When wurtzite-type GaN with zinc substituted on 16.7% and zirconium on 16.7% of the cation sites ((0001) film, εxx = εyy = -2%, single SQS cell (Ga₃₂Zn₈Zr₈N₄₈)) is calculated with LDA (remark: not checked against measurements), the clamped static relative permittivity perpendicular to the c axis is 11.36 and the clamped static relative permittivity along the c axis is 14.04.
When Mn on Hf's site in monoclinic HfO2 (P21/c) (charge -1, spin 2, about C1 symmetry, nucleus: Hf with 7 O at 2.04 to 2.25 Å, 3.1 Å from the atom with the most spin) is calculated with DD-PBE0 on HSE06 geometries (remark: hardly checked against measurements for such a metal; the isotropic part lacks core polarization), the ¹⁷⁷Hf Fermi contact hyperfine interaction is 4.91 MHz and the axial part (A∥ − A_iso)/2 of the ¹⁷⁷Hf hyperfine tensor is 0.29 MHz.
We ran B3LYP-D4/C-PCM on the intermediate in the aqueous oxidation of the Si-Si bond of SiH-Si at a corner of a ten-atom cage cut from silicon and capped with H, as on a (111) face (a cluster model of silicon) by HO2⁻ (3 further explicit waters, etchant at 1 mol/L, multistep oxidation; at this point: with the bond whole) and found that its distance between the central Si and the leaving Si is 2.365 Å.
When the Cl_Ta defect 2.2 Å below the Ta(110) surface (off-site relaxation of Cl) is calculated with BEEF-vdW on rescaled rev-vdW-DF2 geometries (remark: the same calculation in rev-vdW-DF2 missed its lab check on pure metals), the incorporation energy of Cl in place of Ta (Cl supplied by gaseous HCl minus ½ H₂, displaced atom going to crystalline Ta) is 2.91 eV and the ΔE_seg (this site minus the equivalent site at 4.6 Å depth) is 0.26 eV.
When an O atom (bonded to 1 In and 2 Ga; 2.50 Å from the defect) at interstitial H (charge -1; as H on metal; nearest metals Ga at 1.5 Å, Ga at 2.7 Å, In at 2.8 Å, Ga at 3.0 Å and Ga at 3.0 Å) in amorphous InGaZnO_x (In/Ga/Zn molar ratio 1/2/1) is calculated with HSE06 on r2SCAN geometries (remark: such values missed their lab check; a learned potential made the glass; usually not the lowest form at this charge; includes a lasting rearrangement of the glass), the NQCC C_Q for ¹⁷O is 5.68 MHz.
When anatase TiO₂:Sc,H (1 Sc replacing Ti, 1 interstitial H, 8-formula-unit cell) (lowest-energy configuration found, relaxed at zero stress, space group Cm, ideal anatase axes a ≤ b, single domain, clamped, 0 K) is calculated with r2SCAN+rVV10 with its own Born charges and ε∞ (remark: this method missed its lab check), the static κ along the a axis is 51.4, the zero-frequency dielectric constant for E ∥ b is 49.5 and the c-axis static κ is 22.9.
We ran HSE06 on P on Ga's site in β-Ga2O3 (C2/m) (in its lowest form at each charge) (remark: not checked against measurements) and found that its lowest diagonal component of the elastic dipole tensor in its principal axes, for charge state +2 and a Fermi level at the valence band edge (positive if it swells the crystal) is -4.7 eV, its intermediate principal double-force moment of the defect (elastic dipole, positive = expansive), charge +2, Fermi level at the top of the valence band is -3.8 eV and its largest principal value of the elastic dipole tensor in charge state +2 with the Fermi level at the VBM (positive for lattice expansion) is 0.7 eV.
When an excess Ga atom dissolved in P-doped SiO2 glass with P:Si of 1:8 (charge state q = +1, electron chemical potential at midgap, average over the cells' most stable sites) is calculated with PBEsol on r2SCAN geometries (remark: not checked against measurements; the glass is a bond-switching model), the dissolution energy relative to bulk Ga is 0.62 eV and the solution energy referenced to the isolated Ga atom is -2.44 eV.
When Sc on Si's site in diamond cubic Si (Fd-3m) (charge 0, spin 1/2, about Cs symmetry, nucleus: Si with 3 Si at 2.32 Å and 1 Sc at 2.67 Å, with the most spin) is calculated with HSE06 (remark: sensitive to the k-mesh; rough, as it's sensitive to the k-mesh; the isotropic part lacks core polarization), the isotropic ²⁹Si hyperfine parameter A_iso is -78.5 MHz and the ²⁹Si anisotropic hyperfine parameter b (with A∥ = a + 2b) is -49.8 MHz.
When the gas-phase reaction Rh(EtCp)(C2H4)2 + H2 → RhH(C2H4)2 + EtCpH is calculated with transition-state theory on CCSD(T)//PBE0-D3(BJ) (remark: not checked against measurements; the saddle lies below the separated products; oxidative addition wasn't searched), the log10 k_eff (s⁻¹) per molecule at 100 Pa co-reactant pressure and 200 °C is -15.8, the log10 k_eff (s⁻¹) per molecule at 100 Pa co-reactant pressure and 300 °C is -12.3 and the log10 k_eff (s⁻¹) per molecule at 100 Pa co-reactant pressure and 400 °C is -9.9.
When CH₃CHOH* → CH₂CHOH* + H* on Ni(111) is calculated with RPBE//rev-vdW-DF2, the forward barrier Ea,fwd, referenced to the adsorbed reactant is 0.72 eV.
We ran LDA on Pca2₁ Hf₀.₅Zr₀.₅O₂ with 6.25% Sc on cation sites, compensated by vacancies on 1.56% of O sites (Hf₁₅Zr₁₅Sc₂O₆₃ SQS (one configuration), (111) film strained biaxially by +1%, collective polarization reversal, o-t-o path) (remark: the same calculation in r2SCAN+rVV10 missed its lab check; real films switch at far lower fields) and found that its ideal coercive field from the steepest point of the switching energy profile, forward is 10.4 MV/cm and its intrinsic coercive field from the maximum slope of the switching path, backward is 10.2 MV/cm.
When the 3-cation-layer free-standing (10-10) slab of hexagonal wurtzite AlN (P63mc) (bare surfaces) is calculated with one-shot HSE06 on r2SCAN+rVV10 orbitals and geometries (remark: this method missed its lab check; it may have no barrier to the lower form; only metastable; the k-mesh can miss a band edge), the IP (bulk VBM, average of both sides) is 6.88 eV.
We ran harmonic transition-state theory on rev-vdW-DF2 on the reaction CCCH2CH(O)O* → CCCHCH(O)O* + H* on W(110) (remark: this method missed its lab check on barriers) and found that its lg(k_fwd/s⁻¹) at 200 °C is 4.0, its lg(k_fwd/s⁻¹) at 300 °C is 5.6, its lg(k_fwd/s⁻¹) at 400 °C is 6.7 and its log10(k_rev/s⁻¹) at 300 °C, per site at unit coverages is 5.7.
When the gas-phase reaction SiMe3(NHMe) → SiHMe3 + HN=CH2 is calculated with CCSD(T)//PBE0-D3(BJ) (remark: not checked against measurements), the reaction enthalpy at 298 K is 158.5 kJ/mol.
We ran ωB97M-V/SMD//B3LYP-D4 on the aqueous cleavage of the Si-C bond of SiF3-CH3 (a cluster model of a low-k organosilicate) by H3PO4 (3 further explicit waters, etchant at 1 mol/L, associative path) (remark: this method missed its lab check) and found that its G(reactant complex) − G(separated reactants) at 25 °C is 31.7 kJ/mol, its first transition-state free energy referenced to the reactants at infinite separation (silicon–oxygen bond formation, 25 °C) is 41.6 kJ/mol, its Gibbs free energy of the intermediate (adduct) relative to the separated reactants at 25 °C is 40.1 kJ/mol, its Gibbs energy of the second transition state relative to the separated reactants (Si-O forms, Si-C breaks and H transfer, 25 °C) is 161.1 kJ/mol and its free energy of the product complex with respect to the isolated reactants at 25 °C is -42.2 kJ/mol.
When the gas-phase dissociative electron attachment e⁻ + AlBrI → AlI + Br⁻ is calculated with B2GP-PLYP-D3(BJ)//ωB97X-D3(BJ) (remark: not checked against measurements), the thermochemical threshold Eth(0 K) is -0.81 eV.
We ran r2SCAN+rVV10 on one H2O molecule in densified a-SiO₂ (site of lowest insertion energy in one supercell, nearest atom of the unperturbed glass 2.06 Å from its center, tightest contact H–O 1.47 Å) (remark: not checked against measurements; the glass is a bond-switching model) and found that its incorporation energy E_inc (free-gas reference, negative means bound) is -0.46 eV and its zero-point energy (ZPE) contribution to the energy of solution is 0.15 eV.
We ran r2SCAN on Al₀.₇₅Sc₀.₂₅N in the NaCl (B1) structure with 6.25% hafnium on the metal sites and compensating metal vacancies on 2.08% of them (fully relaxed, single Al₃₂Sc₁₂Hf₃N₄₈ SQS) (remark: the same calculation in r2SCAN+rVV10 missed its lab check) and found that its energy difference from the wurtzite phase, E − E_wurtzite is 154.7 meV per formula unit.
When a vacant As lattice site in InAs (indium arsenide) (charge state +1, free-carrier scattering neglected, defect concentration 1 × 10²⁰ cm⁻³, T = 300 K, RTA) is calculated with HSE06 (partly with r2SCAN force constants) + T-matrix and Boltzmann transport (remark: the same calculation in r2SCAN missed its lab check on dopants that give free carriers; the defect's scattering is probably a little low; a lower structure may have been missed; this charge state may not be the stable one), the phonon frequency at 50% thermal conductivity accumulation is 0.72 THz and the MFP below which phonons contribute 50% of the lattice thermal conductivity is 390 nm.
When the nitrogen–arsenic neutral-atom pair in isolation (ΔE = E_pair − ΣE_atom, lowest electronic state identified) is calculated with scalar-relativistic ωB97M-V (remark: not checked against measurements), the interaction potential at an internuclear distance of 1.5 Å is -4.448 eV.
When In₂O₃ (space group Ia-3) with 6.25% of the In atoms replaced by Ga (1.9×10²¹ cm⁻³) (neutral impurity under periodic boundary conditions, site surrounded by 6 O, site-symmetry group -3, cell held at the undoped r2SCAN lattice, without spin-orbit coupling) is calculated with LAK on r2SCAN geometries (remark: not checked against measurements; another form is close in energy, and other methods may prefer it), the ΔEV on doping (host-core aligned) is 0.033 eV, the remaining spectral weight at the top of the valence band is 96 %, the fraction of the valence band edge state on gallium is 0.5 %, the CBM energy of the doped crystal relative to the pristine CBM, after alignment at the host cores is -0.023 eV, the Bloch character retained by the conduction band edge is 100 % and the percentage contribution of gallium to the conduction band minimum (CBM) is 3.5 %.
We ran harmonic transition-state theory on rev-vdW-DF2 on the reaction H2O* + O* → 2 OH* on Si-terminated tetragonal MoSi2(112) (remark: this method missed its lab check on barriers) and found that its log10(k_rev/s⁻¹) at 300 °C, per site at unit coverages is 1.2.
We ran RPBE-D3//r2SCAN+rVV10 on the BH₃/anatase TiO₂(101) adsorption system with a bare substrate (coverage 0.86 × 10¹⁴ cm⁻², molecular state) (remark: not checked against measurements; counts from the monomer, though the vapour can be largely dimers) and found that its E_slab+ads − E_slab − E_ads,free is -1.34 eV.
When an O atom (bonded to 2 Zr at 1.94 to 2.02 Å with an angle of 110°; 3.8 Å into the amorphous ZrO2 from the electrode's outer plane) in a stack of non-crystalline ZrO₂ confined between the (001) faces of two TiN electrodes is calculated with r2SCAN ΔSCF (remark: atoms' shifts narrowly missed their lab check; one small model of the interface; the stack has a lower, rebuilt form; the oxide's binding energies are probably too high), the O 1s core-level binding energy referenced to EF and calibrated against one experimental peak is 529.87 eV.
When gaseous Co(acac)2⁻ (anion of: bis(acetylacetonato)cobalt) is calculated with ωB97M-V//ωB97X-D3(BJ) (remark: a ground state's spin is unsure), the spin multiplicity of the lowest electronic state is 3.
We ran transition-state theory on r2SCAN+rVV10 on the reaction MoCl5 → MoCl4* + Cl* at a full inhibitor layer of 1-hexyne (bound by BuCCH → C6H9* + ½ H2; 5.9 per nm²) on clean Mo(110) surface (10 Pa gas pressure, 1.54 nm² cell) (remark: not checked against measurements; a structure isn't fully relaxed; from a constrained structure, not a true saddle; the top may be a constrained point on the way into the layer; with estimated vibrations) and found that its log10 of the probability of reaction per gas-surface collision at 400 °C is -21.2.
We ran r2SCAN+rVV10 on polar orthorhombic (Pca21) Hf0.5Zr0.5O2 with Y on 6.25% of the cation sites, Ti on 3.12% of the cation sites and compensating vacancies on 1.56% of the O sites (stress-free, one quasi-random Zr15Hf14Y2TiO63 cell, uniform polarization reversal through the tetragonal structure) and found that its average anion displacement during polarization switching, measured against the cations is 0.528 Å and its effective anion charge averaged over the switching path is -1.96 e.
When amorphous Pd₈₀Si₂₀ with one Pd atom replaced by W (averaged over sites) is calculated with PBEsol on r2SCAN geometries (remark: not checked against measurements; a learned potential made the glass), the substitutional energy with respect to bulk tungsten and bulk palladium is 1.43 eV.
We ran harmonic transition-state theory on rev-vdW-DF2 on CH₂CNH* → CH₂CN* + H* on Cu(111) (remark: this method missed its lab check on barriers) and found that its lg(k_fwd/s⁻¹) at 200 °C is 7.8, its lg(k_fwd/s⁻¹) at 300 °C is 9.0, its lg(k_fwd/s⁻¹) at 400 °C is 9.9, its log10(k_rev/s⁻¹) at 300 °C, per site at unit coverages is 6.5 and its log10 of the reaction probability per gas-surface collision at 300 °C is -2.5.
We ran rev-vdW-DF2 on an ordered monolayer of the carboxylic acid C9H18O2 (R-COOH → RCOO* + ½ H2, R = octyl) on bare Co(0001) surface (areal density 3.81 nm⁻², 1-molecule supercell) (remark: not checked against measurements; uncertain by about 0.2 μB) and found that its Δμ_spin of the ferromagnetic slab (coated − uncoated) is -0.1 μB per molecule.
We ran PBEsol on r2SCAN geometries on dissolved Pt in TiC (Fm-3m) (rich limits set by the pure elements or spontaneous vacancies, ignoring other compounds) (remark: the same calculation in r2SCAN missed its lab check) and found that its activation energy for C-vacancy-mediated diffusion at equilibrium under Ti-rich conditions, referenced to the most stable site is 3.27 eV and its activation energy for C-vacancy-mediated diffusion at equilibrium under C-rich conditions, referenced to the most stable site is 5.28 eV.